Calculated properties

compound; symmetry; system; method; density of states within about 0.4 eV of the Fermi energy [states/eV per atom]
ordered Ge1.5Si5.5C; P1, #1; -; LDA; 0.107
La2Ir3AgGa4; P-4m2, #115; neutral Va_{Ga} (site 3 of 3), simulation box of 30 atoms; r2SCAN+SOC; 0.599
Sc8CS4; R-3m, #166; neutral Ar_{i}, simulation box of 26 atoms; GGA-PBEsol; 0.521
Ti2In5; P4/mbm, #127; -; LDA; 0.686